{"compound": "Tl3Na2Br5", "system": "(100)-oriented slab, about 13 Å thick (on the ordered crystal's own axes), with In for the outermost Tl", "method": "HSE12+SOC", "calculated bandgap energy [eV]": 3.39}
{"compound": "(10-10) PtHf6Se2 surface", "space_group": "P-62m", "system": "19.2 Å film", "method": "DFT-PBEsol", "calculated bandgap energy [eV]": 0.00}
{"compound": "SnZrHfSe6", "space_group": "R3", "system": "2D sheet, 1 layer", "method": "optB88-vdW", "calculated bandgap energy [eV]": 0.19}
{"compound": "(110) BeGeAs2 surface", "space_group": "I-42d", "system": "15.3 Å film", "method": "DFT-HSE06", "calculated bandgap energy [eV]": 0.84}
{"compound": "AlGa4Sb3Se3", "space_group": "Pmm2", "method": "HSE12s", "calculated bandgap energy [eV]": 1.08}
{"compound": "(110) RhMnSb surface", "space_group": "F-43m", "system": "4.2 Å film", "method": "vdW-DF2", "calculated bandgap energy [eV]": 0.00}
{"compound": "Bi3YC6N12", "space_group": "R3", "method": "DFT-HSE06", "calculated bandgap energy [eV]": 3.24}
{"compound": "GaZnMg4", "system": "(110)-oriented slab, about 12 Å thick, with Al for the outermost Ga", "method": "HSE12", "calculated bandgap energy [eV]": 0.00}
{"compound": "InLa", "system": "(110)-oriented slab, about 14 Å thick, with Ga for the outermost In", "method": "AM05", "calculated bandgap energy [eV]": 0.00}
{"compound": "(010) InCu2Se2S surface", "space_group": "Cc", "system": "11.7 Å film", "method": "DFT-r2SCAN", "calculated bandgap energy [eV]": 0.00}
{"compound": "(110) InAu5Ca4 surface", "space_group": "P4/mmm", "system": "10.1 Å film", "method": "DFT-PBEsol", "calculated bandgap energy [eV]": 0.00}
{"compound": "HfAgCu4", "space_group": "F-43m", "method": "GAM", "calculated bandgap energy [eV]": 0.00}
{"compound": "(010) Pd5Te surface", "space_group": "C2/m", "system": "11.9 Å film", "method": "HSEsol", "calculated bandgap energy [eV]": 0.00, "measured": "bulk Pd5Te (phase not stated): band gap = 0 eV (a metal, no gap)"}
{"compound": "Sc3MoN4", "space_group": "P2/c", "method": "DFT-HSE06", "calculated bandgap energy [eV]": 0.00}
{"compound": "AgSnBi", "space_group": "I4mm", "method": "DFT-HSE06", "calculated bandgap energy [eV]": 0.00}
{"compound": "PdTeO3", "space_group": "C2/m", "method": "DFT-HSE06", "calculated bandgap energy [eV]": 2.46}